Calculated properties

Compound; Symmetry; Method; Enthalpy of formation [eV atom⁻¹]; experiment
BiAsO4; Cmmm; PBE; -1.01; BiAsO4 (phase not stated): formation enthalpy -795.21 kJ/mol (298.15 K)
KYZr2O6; P4/mmm; PBE; -3.10; -
trigonal Zn5HgS3Te3; P3m1; PBEsol; -0.43; -
Zr3HfO8; I-42m; PBEsol; -3.55; -